Relaxed structures from a DFT study of the reaction SiCl2* → SiCl* + Cl* on Si-terminated Mo3Si(110) precovered with 11.8 O per nm²

They can include metastable forms and reference structures, such as a clean host or a free molecule. Learned potentials proposed many of the starting structures, and made any amorphous part.

A slab (Mo48O16Si24), relaxed in rev-vdW-DF2 with the first 32 atoms held:
88
Lattice="11.9807 0 0 -3.9936 11.2955 0 0 0 22.5" pbc="T T F"
Si 5.99 0 6
Si 9.984 1.412 6
Si 1.997 2.824 6
Si 5.99 4.236 6
Si -1.997 5.648 6
Si 1.997 7.06 6
Si 5.99 8.472 6
Si -1.997 9.884 6
Mo 0.499 0.706 6.865
Mo 3.494 0.706 6.865
Mo -0.499 3.53 6.865
Mo 8.486 3.53 6.865
Mo 4.493 6.354 6.865
Mo 7.488 6.354 6.865
Mo 0.499 9.178 6.865
Mo 3.494 9.178 6.865
Mo 7.987 0.706 7.729
Mo 5.99 2.118 7.729
Mo 3.994 3.53 7.729
Mo 1.997 4.942 7.729
Mo 0 6.354 7.729
Mo -1.997 7.766 7.729
Mo 7.987 9.178 7.729
Mo 5.99 10.589 7.729
Mo 1.498 2.118 8.594
Mo 10.483 2.118 8.594
Mo 6.489 4.942 8.594
Mo 9.485 4.942 8.594
Mo 2.496 7.766 8.594
Mo 5.491 7.766 8.594
Mo -1.498 10.589 8.594
Mo 1.498 10.589 8.594
Si 3.976 1.43 9.432
Si 4.03 5.666 9.45
Si 7.982 7.079 9.447
Si -0.001 0.046 9.493
Si 7.947 2.807 9.464
Si 0.045 4.218 9.457
Si 0.024 8.439 9.483
Si 3.955 9.893 9.524
Mo 6.49 0.749 10.343
Mo 5.481 3.497 10.323
Mo 2.541 3.565 10.288
Mo 1.492 6.32 10.313
Mo -1.468 6.379 10.312
Mo 6.515 9.267 10.347
Mo 9.427 0.674 10.352
Mo -2.529 9.12 10.356
Mo 9.981 3.481 11.009
Mo -0.003 10.567 11.028
Mo 8.059 4.945 11.126
Mo 6.076 6.372 11.14
Mo 2.001 0.676 11.193
Mo 3.997 7.765 11.198
Mo 0.008 2.159 11.372
Mo 1.994 9.193 11.423
Mo 4.492 2.005 12.04
Mo 3.664 4.974 12.032
Mo 0.46 4.959 12.055
Mo 8.525 7.65 12.097
Mo -0.62 7.71 12.118
Mo 7.494 10.694 12.138
Mo 7.446 2.138 12.177
Mo 4.479 10.727 12.219
Si 5.926 8.598 12.715
Si 2.373 2.979 12.814
Si 5.888 4.268 12.763
Si 1.959 6.74 12.895
O 8.653 5.727 13.045
O 11.223 1.214 13.131
O -2.597 11.141 13.136
O 0.758 3.166 13.169
Si 10.013 4.806 13.228
O 3.596 6.835 13.156
O 6.651 7.213 13.181
O 1.179 8.139 13.228
Si -1.321 10.088 13.225
O 2.622 10.201 13.22
Si 9.878 2.178 13.262
Si 1.178 11.028 13.314
O -0.766 5.912 13.532
O -1.934 8.565 13.544
O 8.626 1.113 13.581
O 5.626 1.307 13.572
O 6.013 9.963 13.639
O 7.025 3.542 13.659
O 9.972 3.499 14.285
O -0.091 10.541 14.291
